Calculated properties

CoNi(001) (Fd-3m) (film 6.9 angstroms in thickness) was studied in PBEsol, where its density of states within about 0.2 eV of the Fermi level equals 1.280 states/eV per atom, its spin polarisation near the Fermi level equals -71.63 % and its largest spin moment on one atom equals 1.901 μB.
Within HSE06, YScAl2N4 (Pmm2) is found to have a calculated band gap of 1.75 eV.
Ca2Sb(100) (I4/mmm) (film 4.7 angstroms in thickness) was studied in PBEsol, where its ionization energy equals 2.79 eV.
A P_In× center in InBP2 (R3m) (28-atom simulation cell) was studied in r²SCAN+rVV10, where its density of states within about 0.4 eV of the Fermi level equals 0.038 states/eV per atom.
Within r2SCAN, Cl substituting for Se in chalcopyrite CuAlSe2 (I-42d) (1 in 16) is found to have a substitution energy of 1.71 eV.
TaW2Mo(010) (Cmm2) (film 11.3 angstroms in thickness) was studied in r2SCAN, where its density of states within about 0.2 eV of the Fermi level equals 0.604 states/eV per atom.
The (11-20) surface of R8 Ge (R-3) (7.5 Å film, hydrogen-capped) was studied in PBEsol (remark: doubtful: it includes the strain energy of another functional's geometry), where its surface energy relative to the bulk and H2 molecules equals 0.270 J/m².
In substituting for Sn in Pb3SnS4 (P4/mmm) (1 in 4) was studied in MACE-MPA-0 (machine-learned potential), where its substitution energy equals 0.16 eV.